Calculated properties

Formula; System; Theory; Remark; Shortest pseudocubic lattice parameter [Å]; Intermediate-length cell edge in the pseudocubic setting [Å]; max(apc, bpc, cpc) [Å]
P42/nmc tetragonal HfO2, La on 18.8% of cation sites, compensating O vacancies on 4.69% of O sites; fully relaxed Hf26La6O61 supercell, one special quasi-random structure; DFT (LDA); "not checked against measurements; the tetragonal cell is distorted, and is tetragonal only on average"; 5.113; 5.129; 5.168
tungsten-doped monoclinic Hf0.5Zr0.5O2, S.G. P21/c, cation-site fractions 12.5% W and 6.25% compensating vacancies; fully relaxed Zr14Hf12W4O64 supercell, one special quasi-random structure; DFT (PBEsol); not checked against measurements; 5.105; 5.159; 5.293
monoclinic (P21/c) HfO2 with Zr on 50% of the cation sites, with the dopants filling adjacent cation planes in turn, normal to the polar phase's a axis; stress-free, Hf16Zr16O64 cell; DFT (PBEsol); -; 5.112; 5.194; 5.283
tetragonal (P42/nmc) Hf0.5Zr0.5O2 co-doped with La on 12.5% and Ce on 6.25% of the cation sites, with compensating vacancies on 3.12% of the O sites; fully relaxed Hf13Zr13La4Ce2O62 supercell, one special quasi-random structure; DFT (LDA); "not checked against measurements; the tetragonal cell is distorted, and is tetragonal only on average"; 5.126; 5.131; 5.139